At the DFT-r2SCAN level, an In atom (with a share of the trapped electrons; neighbours O at 2.17, 2.19, 2.26, 2.30 and 2.31 Å; nearest metal In at 2.97 Å; 3.21 Å from the defect) at interstitial H (charge -1; as a hydroxyl; nearest metals Ga at 2.5 Å, Ga at 2.5 Å, Ga at 2.8 Å, Ga at 2.9 Å and In at 3.0 Å) in non-crystalline InGaZnO₄ (remark: such values missed their lab check, which had only other elements; a learned potential made the glass; metals trap two of the electrons, and in HSE06 such forms are almost never as stable as charge +1; includes a lasting rearrangement of the glass) shows a ¹¹⁵In quadrupolar coupling constant C_Q of 126 MHz and an EFG asymmetry parameter η of 0.20.